Simulation summary

lanthanum yttrium iron boride (LaYFe$_{4}$B$_{4}$) (P4/mmm) | PBE | magnetic moment per atom 0.0 Bohr magnetons per atom